HfO2, O primary knock-on atom (PKA), baddeleyite-type monoclinic phase with a < b < c and β = 99°, 192-atom cell, T = 0 K, one run, primary knock-on atom bonded to 3 Hf, launched with 24.8 eV at ~3° off [001] and 69° from head-on with a bonded neighbour, aimed to miss the O atom 2.6 Å ahead by 1.0 Å
functional: r²SCAN molecular dynamics
remark: may be off, as a trajectory didn't conserve energy well
distance of the primary knock-on atom (PKA) from its initial position at 28 fs: 3.26 Å
distance of the primary knock-on atom (PKA) from its initial position at 42.11 fs: 4.13 Å
distance of the primary knock-on atom (PKA) from its initial position at 63.14 fs: 4.67 Å
distance of the primary knock-on atom (PKA) from its initial position at 95 fs: 4.31 Å
distance of the primary knock-on atom (PKA) from its initial position at 141.18 fs: 4.47 Å
distance of the primary knock-on atom (PKA) from its initial position at 210.24 fs: 4.16 Å

SiBrCl* dissociation into SiBr* + Cl* on ScSi(010) (Sc/Si termination, c < a < b setting)
functional: optB88-vdW//rev-vdW-DF2
remark: the same calculation in rev-vdW-DF2 missed its lab check; the barrier may be far too high, as the path may not begin at the reactant's lowest pose; the saddle is mainly another motion than the bond's breaking
activation energy (Ea) relative to the adsorbed reactant state: 0.64 eV

low quartz (SiO2), complex formed by Ga at the Si position and Mg at the Si position, charge 0, spin 1/2, about C1 symmetry, nucleus: Si with 4 O at 1.58 to 1.72 Å, 2.42 Å from the atom with the most spin
functional: DD-PBE0 on HSE06 geometries
remark: the isotropic part lacks core polarization
A_iso(²⁹Si): 12.6 MHz
anisotropic ²⁹Si hyperfine constant b (A∥ = a + 2b): -0.63 MHz

reaction Ru(CO)4* → Ru(CO)3* + CO* on Ru/Si-terminated CsCl-type RuSi(110) precovered with 16.5 Ru per nm², A = 0.97 nm²
functional: rev-vdW-DF2
remark: this method missed its lab check on clean surfaces' barriers; the program warned about an electronic state; an adsorbed state may be short-lived; it may split as it lands
activation energy (Ea) relative to the adsorbed reactant state: 0.02 eV

single In adatom at a close-packed step of Ir(100)
functional: PBEsol
remark: the same calculation in r2SCAN+rVV10 missed its lab check on barriers
terrace migration energy for hopping, upper terrace: 0.610 eV
step-edge diffusion barrier (hopping along the step's foot): 0.446 eV
E_hop for descent over the step (from the upper edge): 0.845 eV
saddle-point energy for hopping down the step relative to the terrace-diffusion saddle point: 0.265 eV

alpha-Al2O3 (R-3c), Hf on Al's site next to Hf on Al's site, charge -1, spin 1/2, about Ci symmetry, nucleus: O with 3 Al at 1.83 to 1.97 Å and 1 Hf at 2.07 Å, 2.07 Å from the atom with the most spin, mean of 2 alike
functional: PBEsol on HSE06 geometries
¹⁷O Fermi contact term: 0.11 MHz
anisotropic ¹⁷O hyperfine coupling constant b (A∥ = a + 2b): -3.21 MHz
¹⁷O quadrupole coupling constant: 2.53 MHz
atomic spin population (Voronoi partitioning): 0.041 electrons

Si(100)-(2×1):Br with one Br per dimer atom, etch step (*Si)2SiBr2 + F2(g) → (*Si)SiBr2F + *SiF (F2 breaking the Si-Si back bond; once the site has reacted with 1 Br2), in-plane cell area of 1.18 nm²
functional: HSE06-D3(BJ)//r²SCAN+rVV10
remark: includes the strain of a crowded layer; its k-points omit Γ, so the gap may be too wide; one ligand starts as a bridge to another atom
calculated E_gap (thin slab, incl. surface states, before reaction): 1.85 eV
slab valence band maximum (VBM) including surface states, relative to vacuum, before reaction: -6.11 eV
pre-reaction lowest unoccupied energy level of the slab with respect to vacuum: -4.26 eV

bare Rh(111), Cl atom (in Cl2MoO; bonded to Mo) of reacted MoOCl4 (split into Cl2MoO (on Rh) and 2 × Cl (on Rh)), coverage 1.01 per nm²
functional: r²SCAN on r²SCAN+rVV10 geometries
remark: other products may be lower
ground-state Bader charge of Cl: -0.50 e
Bader charge on core-ionised Cl, counting the hole's positive charge: 0.03 e
adsorbate Bader electron gain in the core-hole state (overstates charge transfer): 0.87

ligand-exchange pathway from W(CH3)6 + GeH4 to WH(CH3)5 + GeH3CH3 in the gas phase
functional: PW6B95-D3(BJ)//ωB97X-D3(BJ)
remark: not checked against measurements
singlet TS enthalpy relative to isolated reactants (T = 298 K): 75.3 kJ/mol

Ta5N6 (P63/mcm, hexagonal), diffusion of interstitial F, parallel to [001] (fastest direction), F2 pressure of 1 bar, dilute-solution approximation, ignoring compound precipitation
functional: r²SCAN + harmonic transition-state theory
remark: not checked against measurements; the real crystal is probably full of vacancies, unlike this ideal one; one saddle of the network is mostly a move of host atoms, with an assumed prefactor
log₁₀ of the permeability Φ (atoms m⁻¹ s⁻¹) at 400 °C: 1.2
log₁₀ of the permeability Φ (atoms m⁻¹ s⁻¹) at 800 °C: 7.3

uncoated rutile-phase SnO2(110), ordered monolayer of the thiol C11H24S (R-SH → RS* + H*, R = undecyl, H* on a surface anion), Γ = 2.33 molecules nm⁻², 1/cell
functional: BEEF-vdW on rev-vdW-DF2 geometries
remark: this kind of calculation missed its lab check; sensitive to the slab's thickness; such changes were mostly too negative
work function shift relative to the uncoated surface, from the vacuum potential step in the absence of band bending: -1.10 eV

reaction Ti(N(CH3)2)2Cl2* → Ti(N(CH3)2)Cl2* + N(CH3)2* on Si-terminated C54-TiSi2(111) precovered with 17.6 Ti per nm², A = 1.36 nm²
functional: rev-vdW-DF2
remark: this method missed its lab check on clean surfaces' barriers; the program warned about an electronic state
ETS relative to the gas-phase reactant: -4.39 eV
TS energy shift, covered minus clean surface, gas-referenced: -2.97 eV